DFT results

formula & symmetry & theory & remark & result \\
\hline
tetragonal LaTh2 & P4/nmm, #129 & DFT-r2SCAN & - & enthalpy of formation 0.0 eV/atom \\
Cu3In3Se4Br4 & P-4 & DD-r2SCANH with spin-orbit coupling & - & Eg^dir − Eg (DD-r2SCANH) 0.00 eV \\
monoclinic VO2(OH) & Cc, #9 & r2SCAN+D4 & - & magnetic moment per atom 0.0 μ_B/atom \\
KCuThTe3 & Cmcm & DFT-r2SCAN & without LO-TO splitting & highest phonon wavenumber at q = 0 (without LO–TO splitting) 159 cm-1 \\